Computed values

formula & space group & functional & result \\
\hline
trigonal Al4In2N3Sb3 & P3m1, trigonal & r²SCAN & DOS near EF (about ±0.4 eV) 0.172 states/eV per atom \\
tetragonal BiCu4 & I4/m, tetragonal & PBEsol & average volume per atom 14.6 Å^3/atom \\